Calculated properties

According to r2SCAN, the nickel silicide NiSi [Pnma] (MnP-type structure, axes b < a < c, in tension along [010], other stresses relaxed) has a strain energy (at 1% tensile strain) of 0.4 meV/atom, a strain energy (at 2.5% tensile strain) of 2.5 meV/atom, a strain energy (at 5% tensile strain) of 10.4 meV/atom, a strain energy (at 7.5% tensile strain) of 24.4 meV/atom, a strain energy (at 8.8% tensile strain) of 33.8 meV/atom and a strain energy (at 10% tensile strain) of 44.0 meV/atom.
According to HSE06, a complex of Ge replacing Ga and a Ga vacancy in β-Ga2O3 (in its lowest form at each charge) (remark: the supercell may bias an open shell's anisotropy; its two charges lie on unlike sites or axes; not checked against measurements) has a transition level above the valence band top at a hydrostatic volume change of -1.5% (0/-2) of 1.632 eV, a transition level above the valence band top at a hydrostatic volume change of +1.5% (0/-2) of 1.526 eV, a transition level above the valence band top at -2% biaxial strain in the (001) plane (0/-2) of 1.677 eV, a transition level above the valence band top at +2% biaxial strain in the (001) plane (0/-2) of 1.313 eV, a transition level above the valence band top at -1% strain under uniaxial stress along [100] (0/-2) of 1.623 eV and a transition level above the valence band top at +1% strain under uniaxial stress along [100] (0/-2) of 1.526 eV.